the reaction Ru(Me-amd)2* → Ru(Me-amd)* + Me-amd* on Ru(10-11), Me-amd: N,N'-dimethylacetamidinate by rev-vdW-DF2 (remark: a much lower path may exist; DFT didn't follow the whole path) -> r(Ru···N) of the scissile bond in the transition structure 2.95 Å, abs(ν_imag) at the TS, rigid slab 124 1/cm, Bader charge on the adsorbate in the transition state (net) -0.77 e, ZPE correction to the forward barrier -0.06 eV